Formula & Symmetry & System & Method & Remark & Surface energy [J/m2] \\
\hline
YNbN$_2$S(11$\bar{2}$0) slab & P$\bar{6}$m2, #187 & 7.3 Å thin film & revPBE & doubtful: it includes the strain energy of another functional's geometry & 0.46 \\
marcasite-type OsP$_2$(010) slab & Pnnm, #58 & 5.9 Å thin film & LAK & doubtful: it includes the strain energy of another functional's geometry & 1.62 \\
YSc$_4$N$_5$(100) slab & C2/m, #12 & 9.4 Å thin film & DFT-PBE & - & 2.76 \\
Hg$_3$Zn$_2$Se$_2$Te$_3$(11$\bar{2}$0) slab & R3m, #160 & 6.7 Å thin film & DFT (LDA) & doubtful: it includes the strain energy of another functional's geometry & 0.38 \\
GeSiN$_2$O(010) slab & Cm, #8 & 9.0 Å thin film & DFT-PBE & - & 1.76 \\
TiCo$_2$Al$_2$(110) slab & I4mm, #107 & 6.0 Å thin film & DFT-PBEsol & - & 2.16 \\
ferroelectric NaNO$_2$(100) slab & - & 5.3 Å thin film & DFT-r2SCAN & - & 0.27 \\
WC-type TaAs(11$\bar{2}$0) slab & - & 10.1 Å thin film & DFT-PBE & doubtful: it includes the strain energy of another functional's geometry & 2.00 \\